Within r2SCAN meta-GGA, SrTiSi2O7 (space group Cmcm) is found to have an average Bader volume of Sr of 16.4 Å^3, an average Bader volume of Ti of 7.9 Å^3, an average Bader volume of Si of 2.7 Å^3 and an average Bader volume of O of 15.3 Å^3.

Ac$_3$LiMn$_2$O$_9$ (space group P$\bar{3}$m1) was studied in r²SCAN+U, where its unsigned quadrupole coupling constant (QCC) of Mn equals 2.78 MHz and its highest nuclear quadrupole resonance frequency of manganese equals 0.833 MHz.

Within r²SCAN+rVV10 shifted to the HSE06 gap, GeSeCl2 (space group Pnna) is found to have an index of refraction for a-polarized light (589 nm) of 2.11, a refractive index for 589 nm light polarised parallel to the b-axis of 2.09 and a refractive index along the c axis at 589 nm of 1.98.

Within r2SCAN meta-GGA, CrO$_6$OsRb (space group P312) is found to have a largest magnetic moment from the spin density integrated over an atomic sphere of 1.97 Bohr magnetons.

Within r2SCAN meta-GGA, AuGe$_4$Pd$_2$ (space group R$\bar{3}$m) is found to have a Fermi-level DOS projected onto Pd 4d orbitals (per eV per Pd atom) of 0.21, a Fermi-level DOS projected onto Au 5d orbitals (per eV per Au atom) of 0.14, a Fermi-level DOS projected onto Ge 4s orbitals (per eV per Ge atom) of 0.074 and a Fermi-level DOS projected onto Ge 4p orbitals (per eV per Ge atom) of 0.35.

NH4CuWSe4 (space group P1) was studied in r²SCAN+rVV10 shifted to the HSE06 gap, where its computed excess of the optical onset over the energy gap equals 0.47 eV, its direct absorption edge (α = 10 μm⁻¹) equals 2.31 eV, its absorption coefficient at 589 nm from direct transitions equals 0.00 per μm and its photovoltaic efficiency limit of a 0.5 μm film from direct optical transitions equals 13.5 %.

GaPdRhTi (space group F$\bar{4}$3m) was studied in r2SCAN meta-GGA, where its volume equals 15 Å³ per atom.

Within r²SCAN + spin-orbit coupling, BeCdTe$_2$ (space group Pna2$_1$) is found to have a hole-band spin splitting of 0.00 meV, a conduction-band spin splitting Δ$_c$ of 0.00 meV and a spin-splitting coefficient α$_{CB}$ of 0.07 eV Å.